## a-SiO₂ with a surface OH coverage of 4.1 per nm², reaction O-H* + Ru(EtCp)2 → O-Ru(EtCp)* + EtCpH (Ru(EtCp)2 = bis(ethylcyclopentadienyl)ruthenium) at a full inhibitor layer of pivalic acid (bound by tBuCOOH + OH* → C5H9O2* + H2O; 2.8 per nm²), less one molecule per cell,, 1.45 nm² periodic slab, gas held at 10 Pa
transition-state theory on HSE06-D3(BJ)//r2SCAN+rVV10 results
remark: not checked against measurements; an unconfirmed saddle; one patch of a glass that a learned potential made; the separated products may be too high; the slab has a lower form; with estimated vibrations
log10 of the net rate per site in s⁻¹, ignoring competing reactions (150 °C): -21.5
log10 of the net rate per site in s⁻¹, ignoring competing reactions (250 °C): -17.2
log10 of the net rate per site in s⁻¹, ignoring competing reactions (350 °C): -14.5